DFT results

Crystal & Functional & Remark & Result \\
\hline
HfNBr/GaS heterobilayer & r2SCAN+rVV10 & - & binding energy 13.39 meV/Å²; spacing 3.551 Å; interface dipole -0.032 eV \\
CdSe(000$\bar{1}$) contacted by WP$_2$ & r2SCAN with HSE06 band edges & this method failed its lab check & electron barrier 0.18 eV; hole barrier 1.23 eV \\
W(111)/1L-SnS contact & r2SCAN+rVV10 with HSE06 band edges & the sheet didn't stay whole; this method failed a lab check: a barrier's change between two contacts, against spectra & electron barrier 0.75 eV; hole barrier 1.388 eV \\
amorphous Hf0.9La0.1O1.67N0.19 on GaN & dielectric-dependent PBE0 & a learned potential made the glass & calculated insulator gap 5.103 eV \\
CrB on GaN(0001) & r2SCAN with HSE06 band edges & this method failed its lab check & electron barrier 0.72 eV; hole barrier 2.43 eV \\
AlN(10$\bar{1}$0) contacted by Ni$_2$P & r2SCAN with HSE06 band edges & this method failed its lab check & electron barrier 2.73 eV; hole barrier 2.88 eV \\
orthorhombic Cu$_2$SnTe$_3$(101)/cubic ThN(111) interface & r2SCAN+rVV10 & - & work of separation 2.15 J/m²; shortest distance across 2.91 Å; contact potential 0.63 eV \\
tetragonal AgTaF$_6$(001)/tetragonal Sr$_4$As$_2$O(001) interface & r2SCAN+rVV10 & - & work of separation 1.18 J/m²; shortest distance across 2.40 Å; interface dipole 0.17 eV \\
Pt(001)/Si$_2$N$_2$O(010) & r2SCAN+rVV10 & - & spacing 1.60 Å \\
PbFCl-type LaSF(001) covered by fcc Au(100) & r2SCAN+rVV10 with HSE06 band edges & this method failed a lab check: a barrier's change between two metals on one substrate & electron barrier 0.01 eV; hole barrier 2.34 eV \\
tetragonal CdZnTe$_2$(112) [zincblende (110)]/tetragonal InGaSb$_2$(112) [zincblende (110)], lattice match 2 & r2SCAN+rVV10 with HSE06 band edges & not checked against measurements & valence offset (film less substrate) -0.77 eV; conduction offset (film less substrate) 0.65 eV \\
orthorhombic RuP$_2$(101)/rhombohedral LaCuO$_2$(01$\bar{1}$2) interface & r2SCAN+rVV10 & - & work of separation 1.47 J/m²; shortest distance across 1.67 Å; interface dipole 2.03 eV \\
P-3m1 Mg(OH)2(0001) on Fm-3m CoSi2(111) & r2SCAN+rVV10 & an idealized interface; this method failed its lab check & inverse interface capacitance with relaxed ions -3.4 m²/F; added equivalent oxide thickness with relaxed ions -1.2 Å \\
3C-SiC(001) contacted by TiSi$_2$ & r²SCAN & - & interface energy 2.31 J/m² \\
hexagonal CdS(11$\bar{2}$0)/orthorhombic Y$_3$TaO$_7$(110) interface & r2SCAN+rVV10 & - & work of separation 1.01 J/m²; shortest distance across 2.19 Å; interface dipole 0.70 eV \\
amorphous Si1O1.71N0.19 on Si & r2SCAN with hybrid band edges & a learned potential made the glass; this method failed its lab check & electron barrier 2.568 eV; hole barrier 4.861 eV \\